First-principles data

* MgCd3Hg2S6 in Cm: HISS calculated maximum bandgap in the neighbourhood of the Fermi energy 2.050 eV, calculated energy gap between occupied and unoccupied states 2.050 eV
* Sc4SiPS2 in I-4m2: hybrid DFT (HSE06) calculated VBM–CBM gap 0.0 eV
* Ni3Ge(100) surface in I4/mmm, d_slab = 3.6 Å: HISS (remark: doubtful: it includes the strain energy of another functional's geometry) surface energy γ 2.0 J/m2
* NbPtGe in P-6m2: DFT (PBEsol) Debye temperature (elastic) 310.6 K
* Au4Cu3 in I4/mmm, (100) surface, 4.4 Å film: hybrid DFT (HSE06) calculated VBM–CBM gap 0.0 eV
* IrInO4(001) surface in P2_1/c, d_slab = 13.1 Å: r2SCAN+SOC valence band maximum below the vacuum level 5.9 eV
* Pd7CuAs2(100) surface in I4/mmm, d_slab = 4.0 Å: optB88-vdW electron work function 4.7 eV
* La2Pd5Ge2 in P4/mmm, Vac_La^{0} (12-fold site), 36-atom simulation cell, with respect to the elemental phases: hybrid DFT (HSE06) (remark: doubtful: it includes the strain energy of another functional's geometry) formation energy 4.5 eV
* PdAl4Si(110) surface in I4_1/amd, d_slab = 6.3 Å: DFT (PBEsol) surface energy γ 1.2 J/m2
* Zr2TiV3N8 in Cm: DFT (r2SCAN) crystal density 5.943 g/cm^3, ⟨d_NN⟩ 1.976 Å, unit cell dimension a 9.529 Å, b-axis lattice constant 2.948 Å, c 9.850 Å, cell angle beta (conventional cell) 90.17 degrees
* ScTaPd6 in P4/mmm: DFT (r2SCAN) volume per atom 15 A^3/atom
* Fe2Pt3Al in Cmmm, neutral Al-on-Fe antisite (site 1 of 3), 36-atom cell, from the pure elements: mBEEF (remark: doubtful: it includes the strain energy of another functional's geometry) formation energy -2.0 eV